We ran DD-PBE0 on HSE06 geometries on the (B_Ga–Mn_Ga) defect complex in wurtzite gallium nitride (P6₃mc, hexagonal) (charge +2, spin 1, about Cs symmetry, nucleus: Ga with 4 N at 1.93 to 2.02 Å, 3.2 Å from the atom with the most spin, mean of 2 alike) and found that its e²qQ/h for ⁶⁹Ga is 24.1 MHz and its local spin population from Voronoi analysis is 0.006 electrons.

When the (Ca_Ga–Hf_Ga) defect complex in beta-gallium oxide (C2/m, monoclinic) (charge +1, spin 1/2, on the Ga site with 6 O at a mean 2.00 Å and the Ga site with 6 O at a mean 2.00 Å, about C1 symmetry, nucleus: Ga with 6 O at 1.93 to 2.07 Å, 2.07 Å from the atom with the most spin) is calculated with HSE, the e²qQ/h for ⁶⁹Ga is 14.9 MHz, the quadrupole asymmetry parameter is 0.63, the local spin population from Voronoi analysis is -0.005 electrons, the atomic s spin population ρs (PAW sphere) is -0.003 electrons and the integrated p spin density inside the atomic PAW sphere is -0.005 electrons.